Calculated properties

Task: estimate the PBEsol on HSE06 geometries result for a substitutional Cd atom (CdGe) in Ge (at the measured lattice, charge -1, spin 1/2, about Cs symmetry, nucleus: Ge with 3 Ge at 2.42 to 2.43 Å and 1 Cd at 2.51 Å, 4.15 Å from the atom with the most spin) (remark: probably depends on the cell's size; sensitive to the k-mesh; rough, as it's sensitive to the k-mesh; the isotropic part lacks core polarization).
Answer: a_iso(⁷³Ge) 1.86 MHz and uniaxial part (A∥ − A_iso)/2 of the Ge-73 hyperfine tensor -0.32 MHz

Q: What does r²SCAN on HSE06 geometries give for a F–B defect pair (F_i–B_Ge) in zinc-blende SiGe (an ordered alloy, charge -1, spin 1/2, about Cs symmetry, nucleus: Ge with 4 Si at 2.40 to 2.41 Å, 3.25 Å from the atom with the most spin) (remark: this charge is never the stable one; probably depends on the cell's size; the isotropic part lacks core polarization)?
A: The a_iso(⁷³Ge) is -21.8 MHz and the uniaxial part (A∥ − A_iso)/2 of the Ge-73 hyperfine tensor is 0.60 MHz.

Q: What does HSE06 hybrid DFT give for Hg on Ge's site in rutile GeO2 (P42/mnm) (charge +1, spin 1/2, about D2h symmetry, nucleus: Ge with 6 O at 1.84 to 1.92 Å, 2.96 Å from the atom with the most spin, mean of 2 alike) (remark: the isotropic part lacks core polarization)?
A: The a_iso(⁷³Ge) is 2.43 MHz and the uniaxial part (A∥ − A_iso)/2 of the Ge-73 hyperfine tensor is -0.04 MHz.

Task: estimate the HSE06 hybrid DFT result for a Ge–Fe defect pair (GeGa–FeGa) in β-Ga2O3 (C2/m) (charge +1, spin 5/2, on the Ga site with 4 O at a mean 1.84 Å and the Ga site with 6 O at a mean 2.00 Å, about C1 symmetry, nucleus: Ge with 4 O at 1.75 to 1.77 Å, part of the defect, 3.51 Å from the atom with the most spin) (remark: the isotropic part lacks core polarization).
Answer: a_iso(⁷³Ge) -0.34 MHz and uniaxial part (A∥ − A_iso)/2 of the Ge-73 hyperfine tensor -0.06 MHz